DFT results

GaAl6As7 (R3), neutral As vacancy (site 2 of 3), 56-atom cell / DFT (r2SCAN) / net magnetic moment of the simulation cell (spin only): 1 μ_B / largest atomic spin magnetic moment: 0.213 μ_B
SnSb2Te4 (R-3m), Co_Sn center, 1 of 4 replaced / rVV10 (remark: doubtful: the moment doesn't fit the electron count, so bands are partly filled on this k-mesh) / net magnetic moment of the simulation cell (spin only): 2.476 μ_B / largest atomic spin magnetic moment: 1.832 μ_B
CsH4AlO2F4 (C2/c), H_i^{×} center, 24-atom supercell / r²SCAN+D3(BJ)-ATM / net magnetic moment of the simulation cell (spin only): 1 μ_B / largest atomic spin magnetic moment: 0.729 μ_B
TaAlPb2O6 (R-3), Si_Al center, 1 of 4 replaced / DFT (r2SCAN) (remark: doubtful: the moment doesn't fit the electron count, so bands are partly filled on this k-mesh) / net magnetic moment of the simulation cell (spin only): 0.778 μ_B / largest atomic spin magnetic moment: 0.094 μ_B
orthorhombic ZnGeN2 (Pna21), Si substituting for N (site 1 of 2), 1 in 16 / DFT (PBEsol) / net magnetic moment of the simulation cell (spin only): 1 μ_B / largest atomic spin magnetic moment: 0.228 μ_B
AgBaSF (P4/nmm), As_S center, 1 of 8 replaced / DFT (LDA) (remark: doubtful) / net magnetic moment of the simulation cell (spin only): 0.312 μ_B / largest atomic spin magnetic moment: 0.111 μ_B
RhFrF6 (R-3), Cl_F center, 1 of 18 replaced / hybrid DFT (HSE06) / net magnetic moment of the simulation cell (spin only): 6 μ_B / largest atomic spin magnetic moment: 1.185 μ_B
calcium nickel nitride (P4_2/mmc), Mg_Ni center, 1 of 8 replaced / DFT (PBEsol) (remark: doubtful) / net magnetic moment of the simulation cell (spin only): 1.078 μ_B
barium yttrium oxide (Cmcm), v_O^{×} center (next to 3 Y), 28-atom supercell / DFT (LDA) (remark: doubtful) / net magnetic moment of the simulation cell (spin only): 0.166 μ_B / largest atomic spin magnetic moment: 0.037 μ_B
O1-nickel(IV) oxide, Ru_Ni center, 1 of 9 replaced / TASK / net magnetic moment of the simulation cell (spin only): 2 μ_B / largest atomic spin magnetic moment: 1.791 μ_B
double perovskite strontium aluminum tantalate (Fm-3m), Ru_Ta center, 1 of 4 replaced / DFT (r2SCAN) / net magnetic moment of the simulation cell (spin only): 3 μ_B / largest atomic spin magnetic moment: 1.720 μ_B
Al5GaIn2N8 (Cm), v_N^{×} center (site 3 of 8), 32-atom supercell / DFT (r2SCAN) (remark: doubtful: the moment doesn't fit the electron count, so bands are partly filled on this k-mesh) / net magnetic moment of the simulation cell (spin only): 0.889 μ_B / largest atomic spin magnetic moment: 0.049 μ_B
Al3Co2Ir (P4/mmm), In_Ir center, 1 of 4 replaced / DFT (PBEsol) (remark: doubtful) / net magnetic moment of the simulation cell (spin only): 2.949 μ_B
Na2ThF6 (P-31m), neutral Na interstitial, 27-atom cell / r²SCAN+rVV10 (remark: doubtful) / net magnetic moment of the simulation cell (spin only): 0.002 μ_B / largest atomic spin magnetic moment: 0.000 μ_B
KCaCl3 (Cmcm), Bi substituting for Ca, 1 in 6 / DFT (r2SCAN) / net magnetic moment of the simulation cell (spin only): 1 μ_B / largest atomic spin magnetic moment: 0.409 μ_B
HfBaN2 (P4/nmm), Ge_N center (6-fold site), 1 of 16 replaced / PBEsol+SOC (remark: doubtful: the moment doesn't fit the electron count, so bands are partly filled on this k-mesh) / net magnetic moment of the simulation cell (spin only): 0.758 μ_B / largest atomic spin magnetic moment: 0.187 μ_B / max. abs. orbital moment on a single atom: 0.017 μ_B